Simulation summary

BaSI (space group Immm) by r2SCAN meta-GGA -> formation energy -2.0 eV per atom
K2AuI (potassium gold iodide) (space group Fm-3m) by HSE06 hybrid DFT -> formation energy -0.9 eV per atom